Relaxed structures from a DFT study of the reaction CH3OH* → CH2OH* + H* on Ru(10-15) precovered with 5.9 C2H5 per nm²

They can include metastable forms and reference structures, such as a clean host or a free molecule. Learned potentials proposed many of the starting structures, and made any amorphous part.

A slab (C16H40Ru80), relaxed in rev-vdW-DF2 with the first 40 atoms held:
136
Lattice="12.5651 0 0 -1.1695 10.7792 0 0 0 25" pbc="T T F"
Ru 6.883 0.747 6
Ru 6.591 3.442 6
Ru 6.299 6.136 6
Ru 6.006 8.831 6
Ru 0.308 0.034 6.134
Ru 0.016 2.728 6.134
Ru -0.276 5.423 6.134
Ru -0.569 8.118 6.134
Ru 4.544 1.856 6.803
Ru 4.252 4.551 6.803
Ru 3.96 7.246 6.803
Ru 3.667 9.941 6.803
Ru 10.535 1.143 6.937
Ru 10.242 3.838 6.937
Ru 9.95 6.533 6.937
Ru 9.657 9.227 6.937
Ru 2.498 0.271 7.607
Ru 2.205 2.966 7.607
Ru 1.913 5.661 7.607
Ru 1.621 8.355 7.607
Ru 8.196 2.252 7.741
Ru 7.903 4.947 7.741
Ru 7.611 7.642 7.741
Ru 7.318 10.337 7.741
Ru 0.159 1.381 8.411
Ru -0.134 4.075 8.411
Ru -0.426 6.77 8.411
Ru -0.718 9.465 8.411
Ru 6.149 0.667 8.544
Ru 5.857 3.362 8.544
Ru 5.564 6.057 8.544
Ru 5.272 8.752 8.544
Ru 10.385 2.49 9.214
Ru 10.092 5.185 9.214
Ru 9.8 7.88 9.214
Ru 9.508 10.574 9.214
Ru 3.81 1.777 9.348
Ru 3.518 4.471 9.348
Ru 3.225 7.166 9.348
Ru 2.933 9.861 9.348
Ru 8.348 0.9 10.016
Ru 8.038 3.606 10.02
Ru 7.77 6.293 10.004
Ru 7.462 8.98 10.009
Ru 1.776 0.195 10.114
Ru 1.475 2.882 10.11
Ru 1.19 5.589 10.117
Ru 0.888 8.268 10.114
Ru 5.984 2.022 10.794
Ru 5.695 4.707 10.765
Ru 5.41 7.417 10.773
Ru 5.113 10.076 10.796
Ru 11.684 3.993 10.925
Ru 11.393 6.685 10.919
Ru 11.089 9.411 10.944
Ru 11.98 1.287 10.966
Ru 3.955 0.405 11.638
Ru 3.639 3.118 11.602
Ru 3.03 8.498 11.601
Ru 9.627 2.431 11.725
Ru 9.36 5.109 11.717
Ru 3.359 5.83 11.653
Ru 9.058 7.782 11.701
Ru 8.739 10.466 11.732
Ru 1.619 1.573 12.298
Ru 1.293 4.24 12.302
Ru 0.982 6.899 12.314
Ru 0.697 9.611 12.343
Ru 7.535 0.811 12.463
Ru 7.299 3.44 12.485
Ru 6.988 6.216 12.456
Ru 6.653 8.907 12.476
Ru 11.981 2.669 13.12
Ru 11.638 5.304 13.137
Ru 11.28 8.009 13.091
Ru 11.055 10.671 13.158
Ru 5.193 1.897 13.339
Ru 4.989 4.612 13.274
Ru 4.765 7.266 13.322
Ru 4.449 9.983 13.334
H 9.676 2.48 13.778
C 8.536 2.482 13.967
H 8.358 1.379 14.213
H 1.131 9.999 14.224
H 8.613 10.122 14.187
H 7.302 6.215 14.278
H 3.496 4.129 14.453
H 3.173 2.47 14.614
C 6.166 6.236 14.623
C 0.051 10.129 14.61
H 1.975 6.738 14.734
C 9.625 10.102 14.651
C 4.035 3.155 14.76
H 5.994 5.093 14.796
H 3.059 8.984 14.804
H 9.779 9.019 14.863
H 5.967 1.49 15.013
H 0.106 2.969 14.986
C 3.692 8.085 15.01
H 1.326 0.319 15.136
C 5.821 0.345 15.119
H -0.39 7.998 15.087
H 8.702 4.287 15.174
C 11.763 5.005 15.23
C 8.344 3.252 15.285
C 2.744 6.98 15.491
H 4.855 0.228 15.645
H 7.283 3.288 15.57
C 11.945 3.556 15.649
H 0.039 5.629 15.574
C -0.197 8.985 15.589
H 6.771 10.742 15.584
H 10.994 3.017 15.71
H 10.831 5.421 15.655
H 3.283 6.044 15.706
H 10.306 1.115 15.77
H 4.384 8.355 15.817
C 10.785 0.142 15.938
H 6.706 7.796 16.034
H 8.891 2.782 16.123
C 6.368 6.749 16.056
C 5.79 10.751 16.077
C 4.414 3.237 16.24
H 0.687 8.791 16.219
H 11.791 0.348 16.336
H 11.514 9.176 16.25
H 5.342 3.8 16.423
H 2.225 7.281 16.42
H 5.623 9.745 16.486
H -0.123 3.435 16.631
H 7.13 6.157 16.593
H 5.433 6.695 16.631
H 4.548 2.235 16.673
H 9.043 10.411 16.736
H 3.615 3.736 16.817
H 7.013 0.666 16.936
